Relaxed structures from a DFT study of a Ga vacancy near the interface of HfO2 on GaN(0001)

They can include metastable forms and reference structures, such as a clean host or a free molecule. Learned potentials proposed many of the starting structures, and made any amorphous part.

A periodic cell (Ga149H8Hf72N150O146, net moment 3 μB), relaxed in HSE06:
525
Lattice="11.037 11.47 0 -11.92 11.47 0 0.3635 -0.1144 23.3649" pbc="T T T"
N -2.534 2.598 0.087
N 2.572 3.968 0.092
N -0.521 4.717 0.133
N -6.591 6.388 0.122
N 4.871 6.389 0.131
N 1.821 7.019 0.128
N -1.242 7.867 0.075
N -10.488 10.253 0.118
N 0.998 10.264 0.096
N -5.199 11.892 0.086
N 6.272 11.889 0.089
N -2.969 14.072 0.088
N -6.143 14.848 0.083
N 5.333 14.848 0.085
N 2.125 15.45 0.118
N -1.674 19.342 0.1
N 0.567 1.59 0.196
N -4.482 8.636 0.209
N 6.989 8.634 0.215
N -7.314 9.346 0.218
N 4.151 9.337 0.232
N 0.129 13.062 0.194
N -0.946 16.194 0.155
N 1.393 18.497 0.151
N -3.477 5.637 0.275
N -2.145 10.924 0.334
N 9.326 10.923 0.335
N -3.92 17.11 0.28
N -8.253 12.449 0.368
N 3.224 12.451 0.372
Ga 0.551 8.431 0.636
Ga 4.369 4.57 0.72
Ga 1.249 5.258 0.741
Ga -2.662 9.076 0.723
Ga 3.93 16.042 0.723
Ga 0.108 19.899 0.706
Ga -3.109 20.544 0.729
Ga -0.752 2.909 0.823
Ga -1.65 6.108 0.817
Ga -5.641 10.078 0.845
Ga -8.684 10.596 0.767
Ga 2.795 10.6 0.772
Ga -3.434 12.315 0.789
Ga 8.038 12.311 0.79
Ga -1.188 14.382 0.826
Ga -4.374 15.259 0.783
Ga 7.102 15.256 0.781
Ga 0.816 16.733 0.805
Ga -2.091 17.579 0.829
Ga -4.852 6.861 0.947
Ga 3.51 7.593 0.915
Ga 5.83 10.074 0.857
Ga -6.529 13.097 0.872
Ga 4.949 13.097 0.876
Ga -9.675 13.672 0.898
Ga 1.804 13.674 0.903
Ga 3.112 19.081 0.895
Ga 6.616 6.859 0.958
Ga -11.818 11.386 0.992
Ga -0.332 11.386 0.991
N 0.36 8.551 2.604
N 4.454 4.571 2.721
N 1.302 5.091 2.672
N -2.601 9.133 2.726
N 4.002 16.048 2.722
N 0.07 19.864 2.71
N -3.041 20.605 2.729
N -0.809 2.998 2.792
N -3.905 3.816 2.756
N -1.709 6.1 2.775
N 3.704 7.667 2.802
N -5.654 9.977 2.799
N 5.831 9.987 2.807
N -8.749 10.664 2.761
N 2.736 10.681 2.764
N -3.447 12.231 2.755
N 8.028 12.233 2.756
N -6.537 13.009 2.805
N 4.94 13.017 2.808
N -9.644 13.719 2.834
N 1.829 13.735 2.837
N -1.241 14.476 2.794
N -4.34 15.283 2.757
N 0.915 16.79 2.767
N -2.141 17.573 2.783
N 3.135 19.092 2.822
N -4.817 6.858 2.851
N -0.37 11.423 2.888
N -5.251 18.321 2.859
N -0.816 22.886 2.889
Ga -2.583 2.533 3.413
Ga 2.734 4.045 3.421
Ga -0.431 4.804 3.432
Ga -3.468 5.588 3.43
Ga -1.273 7.874 3.4
Ga -4.352 8.667 3.413
Ga 7.126 8.664 3.415
Ga -7.421 9.418 3.406
Ga 4.055 9.439 3.428
Ga -10.497 10.14 3.426
Ga 1.008 10.162 3.444
Ga -2.164 10.91 3.411
Ga 9.308 10.912 3.414
Ga -5.204 11.742 3.429
Ga 6.274 11.75 3.434
Ga -8.304 12.442 3.408
Ga 3.172 12.461 3.412
Ga -3.015 14.004 3.412
Ga -6.115 14.802 3.397
Ga 5.354 14.81 3.396
Ga 2.255 15.535 3.406
Ga -0.835 16.274 3.415
Ga -3.896 17.057 3.432
Ga 4.444 17.806 3.431
Ga 1.353 18.578 3.4
Ga -1.697 19.366 3.384
Ga 0.507 1.75 3.463
Ga 4.884 6.323 3.451
Ga 0.065 13.226 3.466
N 0.502 1.762 5.403
N 2.717 4.057 5.367
N -0.388 4.818 5.379
N -3.462 5.595 5.381
N 4.927 6.348 5.389
N -1.262 7.885 5.355
N -4.345 8.649 5.369
N 7.136 8.65 5.373
N -7.428 9.404 5.364
N 4.059 9.42 5.376
N 0.961 10.167 5.383
N -2.149 10.926 5.367
N 9.328 10.928 5.369
N -5.213 11.709 5.372
N 6.267 11.716 5.376
N -8.312 12.456 5.36
N 3.165 12.464 5.363
N 0.06 13.235 5.406
N -3.016 13.997 5.376
N 8.461 14 5.377
N -6.11 14.779 5.353
N 5.367 14.784 5.352
N 2.268 15.537 5.366
N -0.825 16.288 5.378
N -3.9 17.061 5.384
N 4.471 17.825 5.377
N 1.374 18.583 5.365
N -1.701 19.357 5.356
N 0.516 21.629 5.381
N 1.836 7.116 5.525
Ga 2.281 2.264 5.983
Ga -0.816 3.04 6.034
Ga 4.483 4.573 6.002
Ga 1.385 5.326 5.988
Ga -1.695 6.107 6.018
Ga -4.798 6.872 6.007
Ga 6.69 6.871 6.012
Ga 3.605 7.636 5.989
Ga 0.499 8.388 5.999
Ga -2.585 9.152 6.022
Ga 8.895 9.151 6.023
Ga -5.668 9.921 6
Ga 5.819 9.927 6.007
Ga -8.752 10.674 5.997
Ga 2.73 10.679 6.007
Ga -0.382 11.44 5.997
Ga 11.097 11.437 5.995
Ga -3.453 12.208 6.013
Ga 8.026 12.211 6.017
Ga -6.543 12.981 5.97
Ga 4.935 12.986 5.973
Ga 1.838 13.742 5.984
Ga -1.258 14.514 6.034
Ga -4.341 15.275 5.998
Ga 7.136 15.277 5.997
Ga 4.036 16.044 5.992
Ga 0.938 16.804 6.008
Ga -2.135 17.577 6.012
Ga 3.142 19.099 5.998
Ga 0.055 19.852 6.017
N 2.283 2.268 7.928
N 4.492 4.571 7.941
N -5.674 9.912 7.95
N -8.759 10.677 7.944
N -0.382 11.456 7.949
N 11.097 11.454 7.949
N -6.533 12.965 7.911
N 4.945 12.967 7.912
N 1.84 13.742 7.929
N 7.146 15.271 7.949
N 4.049 16.043 7.935
N -0.807 3.047 8.006
N 1.381 5.325 7.974
N -1.701 6.104 7.977
N -4.801 6.875 7.968
N 6.683 6.875 7.973
N 3.596 7.632 7.97
N 0.483 8.39 7.975
N -2.586 9.157 7.979
N 8.895 9.158 7.981
N 5.81 9.916 7.955
N 2.72 10.68 7.951
N -3.451 12.195 7.967
N 8.029 12.197 7.969
N -1.248 14.519 8.007
N -4.333 15.27 7.95
N 0.94 16.805 7.976
N -2.141 17.574 7.976
N 3.139 19.097 7.961
N 0.047 19.854 7.976
Ga 2.729 4.048 8.544
Ga -8.298 12.47 8.537
Ga 3.18 12.474 8.538
Ga -6.11 14.744 8.536
Ga 5.367 14.746 8.534
Ga 2.288 15.52 8.544
Ga 0.535 1.751 8.592
Ga -0.381 4.847 8.636
Ga -3.475 5.597 8.584
Ga 4.912 6.357 8.597
Ga 1.825 7.122 8.581
Ga -1.28 7.885 8.642
Ga -4.351 8.662 8.632
Ga 7.13 8.663 8.636
Ga -7.433 9.41 8.593
Ga 4.05 9.412 8.597
Ga 0.943 10.185 8.562
Ga -2.123 10.929 8.635
Ga 9.356 10.93 8.636
Ga -5.227 11.687 8.583
Ga 6.253 11.69 8.586
Ga 0.093 13.222 8.592
Ga -3.027 13.975 8.582
Ga 8.452 13.977 8.582
Ga -0.824 16.318 8.637
Ga -3.914 17.066 8.585
Ga 4.466 17.827 8.592
Ga 1.379 18.592 8.604
Ga -1.722 19.354 8.643
Ga 0.502 21.654 8.561
N 2.764 4.037 10.482
N -3.499 5.588 10.533
N -7.448 9.416 10.548
N 0.937 10.199 10.497
N -5.219 11.671 10.528
N 6.259 11.673 10.531
N -8.276 12.479 10.461
N 3.202 12.481 10.462
N -6.104 14.723 10.462
N 5.374 14.725 10.459
N 2.321 15.508 10.48
N -3.939 17.058 10.536
N 0.496 21.668 10.496
N 0.566 1.765 10.566
N -0.375 4.857 10.647
N 4.882 6.354 10.564
N 1.8 7.118 10.577
N -1.29 7.882 10.6
N -4.362 8.676 10.584
N 7.117 8.677 10.589
N 4.032 9.419 10.553
N -2.099 10.936 10.599
N 9.38 10.936 10.6
N 0.125 13.235 10.566
N -3.028 13.954 10.553
N 8.451 13.954 10.553
N -0.816 16.327 10.648
N 4.438 17.826 10.558
N 1.357 18.588 10.587
N -1.73 19.352 10.601
Ga 7.108 15.256 11.05
Ga 2.37 2.268 11.123
Ga -0.804 3.029 11.068
Ga 4.526 4.528 11.116
Ga 1.468 5.284 11.124
Ga -4.811 6.893 11.143
Ga 6.669 6.893 11.146
Ga 0.473 8.448 11.111
Ga -8.771 10.719 11.081
Ga 2.708 10.72 11.08
Ga 1.928 13.739 11.123
Ga -1.246 14.498 11.067
Ga -4.371 15.255 11.052
Ga 4.084 15.999 11.113
Ga 1.025 16.751 11.128
Ga 0.028 19.921 11.116
Ga 3.565 7.656 11.183
Ga -0.339 11.45 11.248
Ga 11.139 11.45 11.249
Ga -3.477 12.138 11.161
Ga 8.002 12.139 11.162
Ga -6.523 12.96 11.161
Ga 4.955 12.962 11.16
Ga 3.124 19.126 11.187
Ga -1.775 6.122 11.292
Ga -2.598 9.16 11.335
Ga 8.88 9.16 11.337
Ga -5.706 9.938 11.262
Ga 5.773 9.94 11.266
Ga -2.216 17.593 11.295
O -0.885 2.787 12.917
O 2.052 5.272 12.941
H -2.625 9.253 12.89
H 8.857 9.253 12.893
O -8.979 11.03 12.863
O 2.5 11.031 12.863
O -1.325 14.259 12.917
O 7.069 15.149 12.919
O -4.408 15.152 12.922
O -7.127 15.691 12.943
O 4.351 15.693 12.939
O 1.611 16.741 12.941
O 2.497 2.395 13.018
O -5.073 6.889 12.984
O 6.406 6.89 12.989
O 0.636 8.628 12.986
O -6.554 12.739 12.962
O 4.923 12.743 12.962
O 2.056 13.866 13.017
O 0.193 20.099 12.989
O 0.332 0.083 13.121
O -2.212 6.243 13.066
O 3.391 7.863 13.071
O -5.833 9.919 13.123
O 5.647 9.92 13.127
O -0.109 11.554 13.119
O -3.613 12.08 13.083
O 7.864 12.077 13.085
O -2.652 17.717 13.069
O 2.951 19.334 13.072
Hf 1.535 7.049 13.889
Hf -3.107 13.939 13.894
Hf 8.369 13.936 13.893
Hf 1.093 18.519 13.889
Hf 0.692 1.932 13.98
Hf 0.252 13.402 13.979
Hf -5.051 5.093 14.083
Hf -5.494 16.565 14.086
Hf -6.339 8.034 14.179
Hf 5.136 8.035 14.181
Hf -8.005 12.297 14.166
Hf 3.475 12.296 14.165
Hf 3.332 4.342 14.33
Hf -10.253 10.203 14.332
Hf 1.225 10.204 14.329
Hf 2.893 15.811 14.328
O 4.697 6.031 14.612
Hf -4.605 11.087 14.607
Hf 6.875 11.082 14.612
O 4.258 17.501 14.609
O -0.039 5.992 14.689
O -0.48 17.463 14.688
O -2.492 4.094 15.043
Hf -2.05 6.187 15.001
O -4.671 9.012 14.982
O 6.804 9.008 14.988
O -2.928 15.567 15.046
Hf -2.49 17.661 15.005
O -10.045 12.281 15.147
O 1.433 12.28 15.146
O 1.475 3.417 15.194
O -8.4 10.46 15.166
O 3.078 10.458 15.165
O 1.038 14.884 15.195
O -1.022 1.833 15.356
O 2.413 5.916 15.423
O -1.462 13.305 15.357
O -7.95 14.002 15.449
O 3.53 14.001 15.448
O 1.974 17.382 15.418
O 1.443 8.289 15.471
O -6.354 11.854 15.546
O 5.126 11.853 15.545
O -4.182 13.179 15.493
O 7.299 13.176 15.496
O 1.009 19.757 15.47
O -4.047 6.286 15.554
O -4.487 17.758 15.559
O -0.157 10.168 15.792
O -5.899 15.559 15.779
O 5.579 15.556 15.775
O -0.593 21.636 15.799
O -2.945 10.741 15.867
O 8.533 10.734 15.869
O -7.195 8.38 16.104
O 4.279 8.379 16.107
O -1.794 7.946 16.217
O -2.236 19.415 16.228
Hf 0.695 4.954 16.327
Hf 0.255 16.423 16.325
Hf -3.641 8.875 16.658
Hf 7.832 8.868 16.666
Hf 10.27 11.649 16.671
Hf -1.203 11.655 16.673
Hf -5.902 13.691 16.695
Hf 5.573 13.69 16.696
Hf -2.105 3.141 16.889
O -1.502 5.269 16.852
Hf -7.292 10.383 16.856
Hf 4.188 10.386 16.855
Hf -2.542 14.615 16.892
O -1.941 16.743 16.859
Hf 2.978 7.123 17.007
Hf -9.395 13.681 17.037
Hf 2.087 13.686 17.035
Hf 2.538 18.593 16.999
O -5.255 10.159 17.148
Hf -0.006 8.587 17.158
O 6.225 10.162 17.151
Hf -0.443 20.055 17.172
O 4.653 5.864 17.316
O 4.211 17.331 17.314
O 2.43 4.344 17.355
Hf -4.801 5.457 17.408
O 1.989 15.815 17.356
Hf -5.239 16.929 17.41
O 0.839 1.214 17.542
O 0.734 6.602 17.498
O 0.403 12.686 17.547
O 0.305 18.071 17.487
O -0.108 3.619 17.62
O -4.373 14.92 17.57
O 7.101 14.917 17.568
O -0.546 15.087 17.615
O -8.374 11.985 17.707
O 3.107 11.989 17.705
O -4.559 7.497 17.883
O 6.904 7.498 17.892
O 2.059 8.895 17.861
O 1.623 20.368 17.859
O -2.113 12.915 18.03
O 9.361 12.913 18.027
O -7.495 14.29 18.098
O 3.983 14.296 18.098
O -0.85 10.198 18.181
O -1.303 21.669 18.183
O -5.805 12.39 18.349
O 5.671 12.389 18.351
O -3.284 9.578 18.667
O 8.185 9.569 18.679
Hf 3.834 4.722 18.79
O -3.076 5.786 18.822
Hf 3.385 16.201 18.799
O -3.512 17.277 18.83
Hf -1.111 5.609 18.858
O 4.411 9.848 18.851
O -7.067 9.856 18.855
Hf -1.548 17.096 18.863
O 3.066 6.71 19.081
O -1.055 7.637 19.11
O 2.625 18.187 19.069
O -1.431 19.117 19.115
Hf 0.044 2.257 19.19
Hf -5.104 10.565 19.168
Hf 6.368 10.565 19.174
Hf -0.39 13.738 19.193
O -6.048 16.306 19.239
O 5.424 16.31 19.24
O 2.127 2.73 19.322
O 1.69 14.212 19.332
O -1.412 3.712 19.646
Hf -7.583 12.609 19.611
Hf 3.891 12.622 19.613
O -1.844 15.195 19.649
Hf -3.577 7.586 19.704
Hf -8.627 8.913 19.716
Hf 2.841 8.934 19.718
Hf -4.051 19.059 19.726
Hf -1.834 10.48 19.944
Hf 9.641 10.47 19.949
O -0.078 0.555 20.302
O -0.523 12.037 20.304
O -5.047 8.907 20.429
O -9.154 10.69 20.368
O 2.326 10.717 20.353
O -3.562 11.635 20.43
O 7.914 11.63 20.436
O 6.418 8.913 20.451
O -6.202 11.528 20.741
O 5.268 11.533 20.741
O -6.372 13.968 20.695
O 5.107 13.973 20.695
O 1.352 5.109 20.765
O 1.342 7.89 20.84
O 0.922 16.591 20.786
O 3.902 4.699 20.94
O 0.919 19.363 20.865
O -2.446 8.742 20.982
O 3.466 16.173 20.954
O -2.883 20.191 20.979
O -1.42 5.891 21.063
O -7.475 7.919 21.13
O 3.984 7.941 21.135
Hf -5.761 15.868 21.149
Hf 5.716 15.875 21.148
O -1.857 17.368 21.071
O -4.593 6.457 21.178
O -0.325 9.867 21.242
O -5.059 17.925 21.189
O 0.195 2.838 21.289
Hf -0.651 7.827 21.276
O -8.968 12.936 21.322
O 2.512 12.949 21.332
O -0.244 14.316 21.294
O -3.987 14.877 21.277
O 7.488 14.875 21.279
Hf -1.076 19.295 21.293
O -0.776 21.333 21.256
Hf 2.14 3.33 21.42
Hf 2.638 6.432 21.398
Hf 1.699 14.814 21.439
Hf 2.202 17.908 21.448
Hf -4.825 12.804 21.498
Hf 6.65 12.805 21.501
Hf -10.484 11.405 21.615
Hf 0.993 11.422 21.611
Hf -1.484 3.917 21.675
Hf -1.921 15.394 21.679
Hf -5.697 8.021 22.065
Hf 5.754 8.023 22.088
H -3.217 5.756 22.65
H -1.673 10.807 22.69
H 9.799 10.805 22.692
H -7.944 12.438 22.716
H 3.533 12.442 22.721
H -3.659 17.232 22.655
